DFT results

When TaWMo4 (space group #65) (1 + 1 superlattice) is calculated with EAM (force field), the compression modulus is 262 GPa.